DFT results

| Crystal | Space group | System | Method | Remark | Result |
|---|---|---|---|---|---|
| surface reaction SiH₂I₂(a) → SiHI₂(a) + H(a) on the Si termination of TiSi(210) (unit cell axes b < c < a) | - | - | harmonic transition-state theory on RPBE//rev-vdW-DF2 | a bond is so stretched that an adsorbate may be little more than its pieces; it probably has a faster way to split | log10(k_rev/s⁻¹) at 300 °C, per site at unit coverages 10.6 |
| dizirconium silicide | I4/mcm | off-stoichiometric, +0.2 at.% Si | RPBE + dilute-defect thermodynamics | the same calculation in r2SCAN missed its lab check on diffusion in compounds; a lower path may exist | apparent c-axis diffusion activation energy at 300 °C, Si antisite–vacancy complex mechanism, formation plus migration 3.61 eV |
| bimolecular gas-phase addition step CH₃OH + MoO₂F₂ → MoO(CH₃O)(OH)F₂ | - | - | transition-state theory with Eckart tunneling on PW6B95-D3(BJ)//ωB97X-D3(BJ) | not checked against measurements; may be far slower at low pressure | log10 k_HPL at 100 °C (k in cm³/molecule/s) -20.6; log10 k_HPL at 200 °C (k in cm³/molecule/s) -19.4; log10 k_HPL at 300 °C (k in cm³/molecule/s) -18.6; log10 k_HPL at 400 °C (k in cm³/molecule/s) -17.9 |
| bare Ru(0001) | - | HfCl4 adsorbed on a full inhibitor layer of trichloro(propyl)silane (bound by Si(nPr)Cl3 → SiC3H7Cl* + 2 Cl*; 1.3 per nm²), 1.57 nm² cell, gas at 10 Pa | transition-state theory on rev-vdW-DF2//r2SCAN+rVV10 | not checked against measurements; the inhibitors move aside, over an unknown barrier; with estimated vibrations | log10(θ) at adsorption-desorption equilibrium for the intact molecule, 250 °C, reactions ignored 0.0 |